Computed values

HSE06@PBE predicts that the (110) facet of ordered Mg0.5Zn0.5Te (Pmc21) (3.9 Å slab) has a computed energy band gap of 3.2 eV.
HSE06 gives a 2D sheet of ordered In0.5Ga0.5Se (P3m1) (4 ML) a computed energy band gap of 1.3 eV.
HSE06 gives a 2D sheet of GeCrTe3 (R-3) (2 ML) a computed energy band gap of 0.9 eV. Measurements on bulk GeCrTe3 (R-3) find a band gap of 0.6 eV (indirect, approximate).
GW (G₀W₀@PBE) gives Al4Sb2AsP (P-42m) a computed energy band gap of 1.2 eV.
r2SCAN gives the (001) facet of ordered Ge0.4Si0.6 (C2/m) (16.1 Å slab, dangling bonds saturated with H) a computed energy band gap of 1.2 eV.
LAK predicts that 3C-SiC (F-43m) has a computed energy band gap of 2.2 eV. In experiments on it, the band gap is 2.2 eV (3C, bulk).
HSE06@PBE gives the (10-11) surface of C (R-3) (7.1 Å film, hydrogen-capped) a computed energy band gap of 4.0 eV. As measured, bulk C (diamond, Fd-3m) has a band gap of 5.4 eV (0 K).
PBE predicts that Sc3InAlN5 (I4mm) has a computed energy band gap of 0.4 eV.